Sr2HfZrO6 (space group Fm-3m)
functional: SevenNet-0 (machine-learned potential)
lowest optical phonon at the zone centre (negative if imaginary): -159.9 cm⁻¹

InGaPAs (space group P3m1)
functional: DFT (PBEsol)
lowest optical phonon at the zone centre (negative if imaginary): 49.61 cm⁻¹

MoWO6 (space group P4/mmm), +1.5% biaxial strain in the (001) plane
functional: PET-OMat-S (machine-learned potential)
lowest optical phonon at the zone centre (negative if imaginary): -329.4 cm⁻¹

SiGe (space group R-3m), +1% uniaxial strain along [11-20]
functional: DFT (PBE)
lowest optical phonon at the zone centre (negative if imaginary): 76.24 cm⁻¹

zinc-blende AlP, +1.6% biaxial strain in the (001) plane
functional: r2SCAN meta-GGA
lowest optical phonon at the zone centre (negative if imaginary): 428.9 cm⁻¹

3R-WS2 (space group R3m), +1% biaxial strain in the (10-10) plane
functional: SevenNet-l3i5+D3(BJ) (machine-learned potential)
lowest optical phonon at the zone centre (negative if imaginary): 241.9 cm⁻¹

Ge3Si7 (space group Cm)
functional: Tersoff (force field)
lowest optical phonon at the zone centre (negative if imaginary): 97.25 cm⁻¹

2H-WSe2 (space group P63/mmc), at 6 GPa
functional: PET-OMAD-S+D3(BJ) (machine-learned potential)
lowest optical phonon at the zone centre (negative if imaginary): 40.13 cm⁻¹

Hf2CSn MAX phase (space group P63/mmc)
functional: r2SCAN meta-GGA
lowest optical phonon at the zone centre (negative if imaginary): 53.45 cm⁻¹

NiLiSe2S2 (space group P2/m)
functional: PET-OMat-S (machine-learned potential)
lowest optical phonon at the zone centre (negative if imaginary): 95.96 cm⁻¹

MgZnO2 (space group P3m1), -2% biaxial strain in the (10-10) plane
functional: r2SCAN meta-GGA
lowest optical phonon at the zone centre (negative if imaginary): 81.70 cm⁻¹
mean electronic relative permittivity: 3.706
long-wavelength refractive index (mean over directions): 1.925

V2C (space group Fd-3m)
functional: SevenNet-0 (machine-learned potential)
lowest optical phonon at the zone centre (negative if imaginary): 160.7 cm⁻¹

HfNiSn (space group F-43m), on the lattice of HfPdSn
functional: DFT-LDA
lowest optical phonon at the zone centre (negative if imaginary): 141.7 cm⁻¹

NaSr2AsCl2 (space group P-6m2)
functional: DFT (PBEsol)
lowest optical phonon at the zone centre (negative if imaginary): 43.26 cm⁻¹

CaMnSb2 (space group I4/mmm)
functional: DFT (PBE)
remark: not the ground state
lowest optical phonon at the zone centre (negative if imaginary): -60.78 cm⁻¹

SiC (space group P63/mmc), -2% uniaxial strain along [11-20]
functional: DFT-LDA
lowest optical phonon at the zone centre (negative if imaginary): 182.1 cm⁻¹

SrCdPCl (space group Pmm2)
functional: DFT (PBE)
lowest optical phonon at the zone centre (negative if imaginary): 34.00 cm⁻¹

zinc-blende GaAs (space group F-43m), +1.5% uniaxial strain along [110]
functional: DFT (PBE)
lowest optical phonon at the zone centre (negative if imaginary): 246.1 cm⁻¹

GaAlSb2 (space group Pmc21), +3.6% shear strain between [100] and [010]
functional: DFT (PBE)
lowest optical phonon at the zone centre (negative if imaginary): 41.11 cm⁻¹

CaSeO4 (space group F-43m)
functional: DFT (PBEsol)
lowest optical phonon at the zone centre (negative if imaginary): -248.6 cm⁻¹
mean electronic relative permittivity: 3.066

cubic SrSnO3
functional: DFT (PBEsol)
remark: doubtful
lowest optical phonon at the zone centre (negative if imaginary): 60.65 cm⁻¹

anatase-type SnO2, +2.4% biaxial strain in the (001) plane, other dimensions held
functional: r2SCAN meta-GGA
lowest optical phonon at the zone centre (negative if imaginary): 143.7 cm⁻¹
mean electronic relative permittivity: 3.937
long-wavelength refractive index (mean over directions): 1.984
experiment: unstrained SnO2 (P42/mnm): refractive index = 2.04; unstrained SnO2 (rutile, P42/mnm): electronic permittivity = 3.9

RbPb2PBr2 (space group P-6m2), -1% biaxial strain in the (0001) plane
functional: RPBE
lowest optical phonon at the zone centre (negative if imaginary): 32.95 cm⁻¹

Li2GaAlGe2 (space group R3m), +1.8% shear strain between [11-20] and [0001]
functional: SevenNet-l3i5+D3(BJ) (machine-learned potential)
lowest optical phonon at the zone centre (negative if imaginary): 73.54 cm⁻¹

BaFe2P2Br2 (space group C2/m)
functional: MACE-MPA-0 (machine-learned potential)
lowest optical phonon at the zone centre (negative if imaginary): 58.50 cm⁻¹

HfWTi2O8 (space group Cmm2)
functional: SevenNet-0 (machine-learned potential)
lowest optical phonon at the zone centre (negative if imaginary): -163.2 cm⁻¹

AuCuSn2 (space group P-3m1), -3.6% uniaxial strain along [0001]
functional: PET-OMAD-S (machine-learned potential)
lowest optical phonon at the zone centre (negative if imaginary): 71.41 cm⁻¹

Fe3Ni3Se8 (space group C2/m)
functional: MACE-MPA-0 (machine-learned potential)
lowest optical phonon at the zone centre (negative if imaginary): 49.38 cm⁻¹

GeSi2 (space group Imm2), -0.8% biaxial strain in the (001) plane
functional: Tersoff (force field)
lowest optical phonon at the zone centre (negative if imaginary): 153.9 cm⁻¹

Tl2Na2PBr (space group P4mm)
functional: DFT (PBE)
lowest optical phonon at the zone centre (negative if imaginary): -58.16 cm⁻¹

WSeTe, 2D sheet, -1% biaxial strain in its plane
functional: DFT (PBEsol)
lowest optical phonon at the zone centre (negative if imaginary): 139.8 cm⁻¹

LiBr, sheet
functional: DFT (PBEsol)
lowest optical phonon at the zone centre (negative if imaginary): 62.24 cm⁻¹